Calculated properties

## hydroxylated monoclinic ZrO2(-111), with 4.5 bridging OH per nm², reaction O-H* + Ta(NMe2)5 → O-Ta(NMe2)4* + HNMe2 (first ligand exchange), simulation box cross-sectional area: 1.33 nm2
r²SCAN+rVV10 results
ZPE(TS) − ZPE(adsorbed reactants): -0.05 eV
zero-point vibrational energy (ZPVE) correction to the transition state energy with respect to the isolated reactants: -0.07 eV
zero-point energy correction to the reaction energy (separated reactants to separated products): -0.02 eV

## bare InP (110) surface, reaction SiH4(g) → SiH3* + H* (dissociative adsorption; SiH3 goes to the P atom and H to the In atom) at two top atoms that face each other across a trough (bare In and bare P), simulation box cross-sectional area: 1.47 nm2
r²SCAN+rVV10 results
ZPE(TS) − ZPE(adsorbed reactants): -0.02 eV
zero-point vibrational energy (ZPVE) correction to the transition state energy with respect to the isolated reactants: 0.01 eV
ZPE(adsorbed pre-reaction complex) − ZPE(separated reactants): 0.03 eV
zero-point correction to the overall reaction energy from separated reactants to product: 0.01 eV

## Ge(100)-(2×1), with one H on each dimer atom, reaction Ge-H* + AlMe2(OiPr) → Ge-Me* + AlHMe(OiPr) (ligand's swap with surface hydrogen), 1.28 nm² cell
r²SCAN+rVV10 results
difference in zero-point energy between the transition state and the adsorbed state: 0.01 eV
difference in zero-point energy between the transition state and the separated reactants: 0.03 eV
ZPE shift of the initial-state adsorption energy (before reaction): 0.01 eV
zero-point energy correction to the reaction energy from the separated reactants to the separated products: 0.01 eV

## Cl-terminated Si0.5Ge0.5(100)-(2×1) with one Cl per dimer atom, etch step (*Si)SiCl3 + *Ge-Cl → *Si-*Ge + SiCl4(g), where the two that stay were already bonded before the step (SiCl4 leaving, with a neighbour's Cl; once the site has reacted with 2 HCl), on the Si atom starting with three Si–Cl bonds (2.04, 2.04, 2.04 Å) and one Si–Si bond (2.38 Å), rupture of the 2.38 Å bond, 1.22 nm² per cell
r²SCAN+rVV10 results
remark: includes the strain of a crowded layer; one random arrangement of the alloy
ZPVE correction to the barrier height: -0.03 eV

## α-cristobalite SiO2(101) surface with a single-silanol density of 4.9 nm⁻², reaction O-Cu(dmap)* + H2 → O-CuH* + Hdmap (co-reactant's ligand exchange; following O-H* + Cu(dmap)2 → O-Cu(dmap)* + Hdmap; the grafted Cu is bonded to one O and one OH of the surface; dmap = 1-dimethylamino-2-propoxo), slab model with a 1.63 nm² lateral cell
r²SCAN+rVV10 results
remark: the reference surface relaxed to a lower form
difference in zero-point energy between the transition state and the adsorbed state: 0.01 eV
difference in zero-point energy between the transition state and the separated reactants: 0.07 eV
ZPE shift of the initial-state adsorption energy (before reaction): 0.06 eV
zero-point energy correction to the reaction energy from the separated reactants to the separated products: 0.15 eV

## bare AlAs (110) surface, reaction SbH3(g) → SbH2* + H* (dissociative adsorption; SbH2 goes to the Al atom and H to the As atom) at two bonded surface atoms (bare Al and bare As), simulation box cross-sectional area: 1.36 nm2
r²SCAN+rVV10 results
ZPE(TS) − ZPE(adsorbed reactants): -0.08 eV
zero-point vibrational energy (ZPVE) correction to the transition state energy with respect to the isolated reactants: -0.02 eV
ZPE(adsorbed pre-reaction complex) − ZPE(separated reactants): 0.06 eV
zero-point correction to the overall reaction energy from separated reactants to product: 0.03 eV

## LiF surface with (100) orientation, ligand transfer F* + TaCl5 → Cl* + TaFCl4, which hands Cl to a top Li atom (originally bonded to 5 F), periodic surface cell, 1.18 nm² in area
r²SCAN+rVV10 results
remark: the saddle may be that of another motion
ZPVE correction to the activation barrier from the adsorbed state: 0.01 eV
ΔZPE‡ (separated reactants → TS): 0.00 eV

## 4H-SiC(0001), with one H on each top Si atom, reaction Si-H* + ZnEt2 → Si-ZnEt* + C2H6 (ligand exchange on a hydrogen-ended surface), simulation box cross-sectional area: 0.98 nm2
r²SCAN+rVV10 results
remark: on the hexagonally stacked one of this polytype's two terraces
ZPE(TS) − ZPE(adsorbed reactants): -0.06 eV
zero-point vibrational energy (ZPVE) correction to the transition state energy with respect to the isolated reactants: -0.04 eV
ZPE(adsorbed pre-reaction complex) − ZPE(separated reactants): 0.01 eV
zero-point energy correction to the reaction energy (separated reactants to separated products): 0.06 eV

## Si(001)-(2×1) with no spectator adsorbates around the reaction site, reaction NH2* → NH* + H* (decomposition of an adsorbed fragment; the group's H moves to a surface Si atom that is two bonds from its site, and its N atom bonds to a surface Si atom that is bonded to its site) at the two atoms of one dimer (Si-NH2 and Si-H), slab model with a 2.36 nm² lateral cell
r²SCAN+rVV10 results
remark: its electronic state is in doubt
ΔE_ZPE of activation: -0.18 eV

## bare GaAs(110), etch step *AsH + HCl(g) → Cl (on 1 Ga) + *AsH-H (HCl splitting its H-Cl bond; once the site has reacted with 1 HCl), 1.35 nm² cell
r²SCAN+rVV10 results
change in zero-point energy from the adsorbed reactant to the transition state: -0.07 eV
zero-point correction to the barrier measured from the separated reactants: -0.05 eV
zero-point energy term in the adsorption energy of the pre-reaction complex: 0.02 eV
zero-point energy difference, product minus isolated reactants: 0.04 eV

## hydroxylated monoclinic HfO2(-111), with 2.3 terminal OH, 2.3 bridging OH and 2.3 H2O per nm², reaction O-H* + InMe3 → O-InMe2* + CH4 (first ligand exchange), 1.31 nm² cell
r²SCAN+rVV10 results
remark: other bonds change too
difference in zero-point energy between the transition state and the adsorbed state: -0.13 eV
ZPE shift of the initial-state adsorption energy (before reaction): 0.06 eV

## bare (111)B face of InAs reconstructed with 2×2 periodicity, reaction AsH2C(CH3)3(g) → AsHC(CH3)3* + H* (dissociative adsorption) at two atoms of one trimer (bare As and bare As), slab model with a 1.92 nm² lateral cell
r²SCAN+rVV10 results
difference in zero-point energy between the transition state and the adsorbed state: -0.07 eV
difference in zero-point energy between the transition state and the separated reactants: -0.07 eV
ZPE shift of the initial-state adsorption energy (before reaction): 0.00 eV
zero-point vibrational contribution to the energy of reaction, with the separated reactants as the zero of energy and the product as the final state: 0.00 eV